Calculated properties

compound & space group & system & method & isotropic ¹¹B hyperfine coupling constant [MHz] & axial part b of the boron-11 hyperfine tensor (where A∥ = a + 2b) [MHz] & C$_{Q}$(¹¹B) [MHz] & net unpaired spin inside the atomic Voronoi polyhedron [electrons] \\
\hline
h-boron nitride & P6$_{3}$/mmc & nitrogen vacancy adjacent to a silicon substitutional on boron (V$_{\mathrm{N}}$–Si$_{\mathrm{B}}$), at the measured lattice, charge +1, spin 1/2, about C2 symmetry, nucleus: B with 3 N at 1.44 to 1.47 Å, 2.45 Å from the atom with the most spin, mean of 2 alike & PBEsol on HSE06 geometries & 5.34 & 0.94 & 3.35 & 0.006 \\